{"formula": "(2×2)-O_fcc/Ir(111) at θ_O = 0.25", "case": "surface Ir atom (bonded to O and 9 Ir, and to Ga of the adsorbate; 1.2 Å below the adsorbate-free surface's top heavy atom; one of 3 alike) beside reacted GaMe3 (split into CH3Ga (on Ir) and 2 × CH3 (on Ir)), coverage 0.98 per nm²", "xc": "r²SCAN on r²SCAN+rVV10 geometries", "remark": "other products may be lower", "atoms-in-molecules (AIM) charge on Ir in the ground state [e]": 0.06, "q_Bader(Ir) with the core hole (hole charge included) [e]": -0.09}